GGA-PBEsol run on alpha-cristobalite SiO2 (101) surface carrying 4.9 × 10¹⁴ single silanols/cm², band of the Si-O stretch of O bonded to La and Si (the higher in wavenumber of 2 such; one mode per cell) at the reacting site after the step La-O-H* + Hf(NMe2)4 → La-O-Hf(NMe2)3* + HNMe2 (earlier: LaCp3 binds at O-H and loses Cp as CpH, then H2O replaces the grafted group's Cp with OH, releasing CpH (twice)), 1.6 nm² cell (remark: such values missed their lab check in r2SCAN+rVV10; another conformer than in r2SCAN+rVV10; other bonds also changed, which the equation doesn't show; the product may have lower forms) finished: harmonic wavenumber = 1010 cm-1